Simulation summary

[Ta(H$_{2}$NSO$_{3}$)(OH)$_{4}$(H$_{2}$O)] dissolved in water (octahedral, singlet, ligand bound by 1 sulfuryl O; ligand, in any protonation state: sulfamate) was studied in B3LYP-D4/C-PCM with 12 explicit outer waters, where its mean bond length from Ta to the ligand's sulfuryl O equals 2.267 Å, its mean bond length from Ta to hydroxide equals 1.931 Å, its mean bond length from Ta to water equals 2.155 Å, its number of hydrogen bonds donated to the outer waters equals 6 and its number of hydrogen bonds accepted from the outer waters equals 5.

a shorted capacitor of wurtzite AlN (0001) between O-ended IrO2(101) electrodes (8 cation planes thick, rutile IrO2 strained to fit the film, single domain) was studied in spin-polarized r2SCAN+rVV10 on geometries relaxed without spin (remark: the same calculation in r2SCAN+rVV10 missed its lab check; an electrode reconstructed; an interface reacted; includes any change in the interface's bonding), where its change in the electron barrier on polarization switching (pointing away from the electrode minus toward it) equals 0.42 eV.

Within PBE0-D3(BJ), the gas-phase reaction Ti(OMe)4(PH3) → Ti(OMe)4 + PH3 (remark: not checked against measurements; a ligand is only loosely held) is found to have a bond dissociation enthalpy at 298 K of 11.0 kJ/mol and a reaction entropy at 298 K and 1 bar of 109 J/(mol K).

An O atom (bonded to 1 Ga and 2 Zn; 3.05 Å from the defect) at interstitial H (charge -1; as a hydroxyl; nearest metals Zn at 2.5 Å, Ga at 2.7 Å, In at 2.9 Å, Ga at 3.3 Å and Ga at 3.6 Å) in amorphous InGaZnO$_{4}$ with a low mass density of 5.24 g cm⁻³ was studied in r2SCAN meta-GGA (remark: such values missed their lab check; a learned potential made the glass; metals trap two of the electrons, and in HSE06 such forms are almost never as stable as charge +1; includes a lasting rearrangement of the glass; the sign means little, as η is near 1), where its quadrupole coupling C_Q of ¹⁷O equals 4.00 MHz and its field-gradient asymmetry η equals 0.90.

An oxygen divacancy (V$_{\mathrm{O}}$–V$_{\mathrm{O}}$) in polar orthorhombic HfO$_{2}$ in Pca2$_{1}$ (charge +1, spin 1/2, on the O site with 3 Hf at a mean 2.10 Å and the O site with 4 Hf at a mean 2.18 Å, about C1 symmetry, nucleus: Hf with 6 O at 2.03 to 2.20 Å, 5.12 Å from the atom with the most spin) was studied in r2SCAN on HSE06 geometries (remark: hardly checked against measurements for such a metal; the electron may be partly the host's own; the orbital term is left out, and may be large; the isotropic part lacks core polarization), where its isotropic ¹⁷⁷Hf hyperfine coupling a equals 16.9 MHz and its axial ¹⁷⁷Hf hyperfine coupling b (A∥ = a + 2b) equals 1.39 MHz.

Within harmonic transition-state theory on rev-vdW-DF2, the formation of CH$_{2}$CH* and H* from adsorbed C$_{2}$H$_{4}$ on (010)-oriented ScSi with Sc/Si surface termination (Miller indices for c < a < b) (remark: this method missed its lab check on barriers) is found to have a log10 of the forward rate constant in s⁻¹ (200 °C) of 4.8, a log10 of the forward rate constant in s⁻¹ (300 °C) of 6.3, a log10 of the forward rate constant in s⁻¹ (400 °C) of 7.3, a log10 of the backward rate constant in s⁻¹ (300 °C, per site at unit coverages) of 6.2 and a log10 of the reaction probability per collision from the gas (300 °C) of -1.8.

*CH$_{2}$NH$_{2}$ → *CH$_{2}$ + *NH$_{2}$ on β-Mo$_{2}$N(001) (Mo/N-terminated) was studied in r2SCAN+rVV10//rev-vdW-DF2 (remark: not checked against measurements; the program warned about an electronic state), where its reaction energy (each species adsorbed separately) equals -0.60 eV.

Within ωB97M-V/SMD//B3LYP-D4, the first transition state in the aqueous cleavage of the Zn-O bond of Zn(OH)(H2O)2-OZn(OH)(H2O)2 (a cluster model of an oxide of In, Ga, Zn or Sn, such as IGZO or ITO) by HF (3 further explicit waters, etchant at 1 mol/L, a path on which the metal first binds the new group; at this point: Zn-F forms) is found to have a Zn-O Wiberg bond order (bond to the leaving group) of 0.21, an intrinsic atomic orbital charge on the central Zn of 1.56 e, an intrinsic atomic orbital charge on the leaving O of -1.16 e and a Zn-F Wiberg bond order (forming bond) of 0.04.

Within r2SCAN + Boltzmann transport with electron-phonon scattering, Heusler ScCu$_{2}$In in Fm$\bar{3}$m (remark: this method missed its lab check on Hall coefficients for a constant mean free path; may not be converged) is found to have an ordinary weak-field Hall coefficient at 295 K (negative if electron-like) of 0.176 ×10⁻¹⁰ m³/C and a phonon-limited Hall mobility at 295 K of 1.3 cm²/(V s).

the formation of Ti(N(CH$_{3}$)$_{2}$)F$_{3}$ and SiH$_{3}$F from TiF$_{4}$ and SiH$_{3}$N(CH$_{3}$)$_{2}$ by gas-phase ligand exchange was studied in ωB97M-V//ωB97X-D3(BJ) (remark: not checked against measurements), where its reaction enthalpy at 298 K equals -6.2 kJ/mol, its Gibbs energy of reaction at 100 °C and 1 bar equals -8.6 kJ/mol, its Gibbs energy of reaction at 200 °C and 1 bar equals -8.7 kJ/mol, its Gibbs energy of reaction at 300 °C and 1 bar equals -8.8 kJ/mol and its Gibbs energy of reaction at 400 °C and 1 bar equals -8.9 kJ/mol.

Within HSE06 on r2SCAN geometries, an O atom (bonded to 4 Zn at 1.96 to 2.10 Å) in amorphous Ga-Zn-O with Ga:Zn = 1:5 (quenched structure 2, no defects) (remark: such values missed their lab check; a learned potential made the glass) is found to have a quadrupole coupling C_Q of ¹⁷O of 5.36 MHz.

Within TASK, fluorite-type PtAl2 in Fm-3m (remark: not checked against measurements) is found to have a ballistic conductance per area (across the (001) plane) of 0.919 ×10¹⁵ S/m², a ballistic conductance per area (across the (110) plane) of 0.897 ×10¹⁵ S/m², a ballistic conductance per area (across the (111) plane) of 0.924 ×10¹⁵ S/m² and a ballistic conductance per area (mean over all planes) of 0.913 ×10¹⁵ S/m².

Within r2SCAN+rVV10, m-phase ZrO$_{2}$ (P21/c) containing barium at 6.25% and tungsten at 6.25% of all cations (zero pressure, one Zr$_{28}$Ba$_{2}$W$_{2}$O$_{64}$ SQS) is found to have a density of 6.010 g/cm³ and an effective polar phonon frequency of 304 cm-1.

Within harmonic transition-state theory on rev-vdW-DF2, Nb(CH$_{3}$)Cl_ads → Nb(CH$_{3}$)_ads + Cl_ads on silicon-terminated NbSi$_{2}$(10$\bar{1}$2) (remark: this method missed its lab check on barriers) is found to have a log10 of the forward rate constant in s⁻¹ (200 °C) of 5.8, a log10 of the forward rate constant in s⁻¹ (300 °C) of 7.3, a log10 of the forward rate constant in s⁻¹ (400 °C) of 8.2 and a log10 of the backward rate constant in s⁻¹ (300 °C, per site at unit coverages) of 8.8.

A Zn atom (bonded to 4 O; 2.36 Å from the defect) at interstitial H (charge -1; as a hydroxyl; nearest metals In at 2.3 Å, Zn at 2.4 Å, Zn at 2.6 Å, In at 2.7 Å and Zn at 2.7 Å) in amorphous In-Zn oxide (In:Zn = 1:3) was studied in r2SCAN meta-GGA (remark: not checked against measurements; a learned potential made the glass; it may ionize in a larger cell; metals trap two of the electrons, and in HSE06 such forms are almost never as stable as charge +1; without the cell's charged background, about 0.2 eV higher per unit of positive charge; with the core hole its sign may differ), where its initial-state Zn 1s binding-energy shift (relative to its element's mean in the defect-free film) equals 0.24 eV and its initial-state Zn 1s binding-energy shift (relative to the same atom without the defect) equals 0.59 eV.

Within ωB97M-V//ωB97X-D3(BJ), the electron-impact fragmentation of BH$_{2}$(OH$_{2}$) gas into the anion BH$_{2}$⁻ and the cation H$_{2}$O⁺ (remark: not checked against measurements; a ground state's spin is unsure; the neutral has a lower form) is found to have a thermochemical threshold energy at 0 K of 12.78 eV.

CH3CH2CH2CH adsorbed on Al/Sc-terminated Al3Sc(111) was studied in RPBE//rev-vdW-DF2 (remark: the same calculation in rev-vdW-DF2 missed its lab check), where its formation energy (against CH4(g) and H2(g)) equals 3.38 eV.

Within CCSD(T)//ωB97X-D3(BJ), the gas-phase dissociation Mo(O)Me → MoMe + O (remark: not checked against measurements; some of this molecule's thresholds have a large triples correction) is found to have a bond dissociation energy at 0 K of 6.16 eV.

Within r2SCAN + Boltzmann transport with a constant mean free path, NiAs-type NbS (r2SCAN-relaxed structure) (remark: this method missed its lab check; the lattice has imaginary phonons at 295 K in one or more functionals) is found to have an apparent carrier density from the size of the mean Hall coefficient at 295 K of 4.53 ×10²² cm⁻³ and a Hall mobility at 295 K per nm of mean free path of 1.74 cm²/(V s).

Zr(NEtMe)4 adsorbed on a free monolayer of WSe2 (undissociated, 0.66 molecules/nm²) was studied in r2SCAN+rVV10, where its shortest nonbonded distance from adsorbate H to surface Se equals 2.86 Å, its largest change in Zr-N bond length on adsorption equals 0.023 Å and its largest change in C-H bond length on adsorption equals -0.010 Å.

F interstitial in 5:1:3 (In:Ga:Zn) amorphous In-Ga-Zn oxide (site occupied as fluoride at defect charge -1, F lying 2.02 Å from one Zn and 2.33 and 2.38 Å from two In cations, electron chemical potential at the CBM, ½F$_{2}$ reference state) was studied in HSE06 (relaxed in HSE06) (remark: a learned potential made the glass; not checked against measurements; one site in one model), where its formation energy (charge -1) equals -2.92 eV.

CCHCHC(O)CHC on the (110) surface of molybdenum was studied in rev-vdW-DF2, where its net Bader charge on the adsorbate equals -2.64 e, its work function change on adsorption (one adsorbate per 1.12 nm²) equals -0.31 eV and its highest harmonic wavenumber of the adsorbate equals 3065 cm-1.

one adsorbed Ag atom at an A-type step (square, {100}-like step face) on Ag(111) was studied in transition-state theory on RPBE with r2SCAN+rVV10's prefactor (remark: the same calculation in r2SCAN+rVV10 missed its lab check on barriers; only a scale, as the barrier is under 3 kT), where its rate per path of hopping on the terrace (25 °C) equals 1.5e+11 s⁻¹, its rate per path of hopping on the terrace (100 °C) equals 2.3e+11 s⁻¹, its rate per path of hopping on the terrace (250 °C) equals 3.8e+11 s⁻¹ and its rate per path of hopping on the terrace (400 °C) equals 5e+11 s⁻¹.

Cl atom adsorbed on the surface of a freestanding 1T-ZrS$_{2}$ monolayer was studied in HSE06 hybrid DFT (remark: one charge is never the lowest in HSE06 (negative U); such values missed their lab check), where its transition level above valence band (+1/0) equals 1.39 eV, its transition level below conduction band (+1/0) equals 0.66 eV, its transition level relative to the vacuum level (+1/0) equals -5.72 eV, its transition level above valence band (0/-1) equals 0.51 eV, its transition level below conduction band (0/-1) equals 1.54 eV and its transition level relative to the vacuum level (0/-1) equals -6.60 eV.